Simulation summary

With DFT (r2SCAN), we obtain for a (11-20)-oriented GaPtTi surface [P63/mmc, hexagonal] (film 6.5 angstroms in thickness) an E_surf of 1.98 J/m^2.

Calculations on a (110)-oriented AlIn4Mg5 surface [P4/mmm, tetragonal] (film 6.8 angstroms in thickness) with DFT (PBEsol) yield an E_surf of 0.71 J/m^2.

Calculations on a (001)-oriented Pd2Ta surface [I4/mmm, tetragonal] (film 8.4 angstroms in thickness) with optPBE-vdW yield an E_surf of 2.08 J/m^2.

Calculations on a (110)-oriented Cu2ZnZr surface [Fm-3m, cubic] (film 10.8 angstroms in thickness) with DFT (LDA) (remark: doubtful: it includes the strain energy of another functional's geometry) yield an E_surf of 2.01 J/m^2.

Calculations on a (100)-oriented HfNbTa surface [I4mm, tetragonal] (film 5.0 angstroms in thickness) with DFT (r2SCAN) yield an E_surf of 2.12 J/m^2.

Calculations on a (110)-oriented Mo8Ta surface [I4/mmm, tetragonal] (film 20.0 angstroms in thickness) with hybrid DFT (HSE06) (remark: doubtful: it includes the strain energy of another functional's geometry) yield an E_surf of 3.31 J/m^2.

With SevenNet-0 (machine-learned potential), we obtain for the (110) surface of Ti4NO [I41md] (12.3 Å film) (remark: doubtful: the cells may differ in a second way, such as a distortion that only some of them made, so their differences needn't come from the stated change) an E_surf of 1.82 J/m^2.

Calculations on the (100) surface of MoPt2 [Immm] (9.6 Å film) with PET-MAD-S 1.6 (machine-learned potential) yield an E_surf of 2.64 J/m^2.